{"compound": "gallium(II) sulfide", "system": "2D sheet, +1.5% in-plane uniaxial strain perpendicular to the shortest lattice vector", "method": "PBE+SOC", "electron affinity [eV]": 3.78}
{"compound": "PTeAsSe2", "system": "2D sheet, uniaxially strained in-plane by +6%, normal to a shortest lattice vector, remaining dimensions unchanged", "method": "PW91", "remark": "doubtful", "electron affinity [eV]": 4.48}
{"compound": "W3S4Se2", "system": "2D sheet, uniaxial strain of +3% parallel to the shortest primitive vector", "method": "HSE06@PBE", "remark": "doubtful", "electron affinity [eV]": 3.20}
{"compound": "tungsten sulfoselenide", "system": "2D sheet", "method": "DFT (PBEsol)", "remark": "doubtful", "electron affinity [eV]": 3.63}
{"compound": "ordered W0.5Mo0.5SSe", "system": "2D sheet, strained +0.75% along both in-plane axes", "method": "revTPSS", "electron affinity [eV]": 4.14}
{"compound": "BiSbSe3", "system": "2D sheet", "method": "optB86b-vdW", "remark": "doubtful", "electron affinity [eV]": 5.15}
{"compound": "MoSSe", "system": "2D sheet", "method": "r2SCAN meta-GGA", "remark": "doubtful", "electron affinity [eV]": 3.68}
{"compound": "ordered GaSe0.5S0.5", "system": "2D sheet", "method": "HSE06@PBE", "remark": "doubtful", "electron affinity [eV]": 3.76}
{"compound": "ordered In0.5Ga0.5Se", "system": "2D sheet", "method": "HSE06@PBE", "remark": "doubtful", "electron affinity [eV]": 4.06}
{"compound": "PbO", "system": "sheet", "method": "HSE06@PBE", "electron affinity [eV]": 1.81}
{"compound": "ordered HfS1.5Se0.5", "system": "2D sheet", "method": "r2SCAN meta-GGA", "electron affinity [eV]": 5.06}
{"compound": "ZnTeO4", "system": "2D sheet, in the ZnWO4 lattice", "method": "DFT (PBEsol)", "electron affinity [eV]": 6.02}